First-principles data

r2SCAN predicts that rhombohedral Zn4MnSe5 [R3m] has a highest phonon frequency of 255 cm-1, a mean phonon frequency of 153 cm-1, a Debye temperature of the mean phonon frequency of 293 K, a widest phonon gap of 0 cm-1, a zero point energy of 28.4 meV/atom and an isochoric specific heat at 298 K of 0.333 J/(g K).
r2SCAN gives monoclinic Y3ONSe2 [C2/m] a volume of 21 Å³ per atom.
HSE06 predicts that Cs3SbS3 [P213] has an electronic permittivity of 3.51, a refractive index of 1.87, a birefringence of 0.000, a reflectance below the gap of 0.093 and an electronic polarisability of 29.0 Å³ per formula unit.
HSE06+SOC gives mobile electrons in orthorhombic K2ZnSi2O6 [C222_1] a Seebeck coefficient at 300 K (doping 1e+18 per cm³) of -392 μV/K, a Seebeck coefficient at 300 K (doping 1e+19 per cm³) of -203 μV/K and a Seebeck coefficient at 300 K (doping 1e+20 per cm³) of -63 μV/K.